* bare cubic TaN(100), distorted, surface Ta atom (bonded to 5 N, and to Cl of the adsorbate; 0.6 Å below the adsorbate-free surface's top heavy atom) beside reacted SiCl2 (split into ClSi (on N and Ta) and Cl (on Ta)), coverage 0.65 per nm²: RPBE ΔSCF on r²SCAN+rVV10 geometries (remark: its lab check passed, but had no case like this; the thin slab distorts; the surface is metastable, as it has a lower form; includes a rearrangement of the slab; the slab is probably too thin, so it may be 0.4 eV off; other products may be lower) Ta 4f7/2 CLS relative to the substrate component 0.23 eV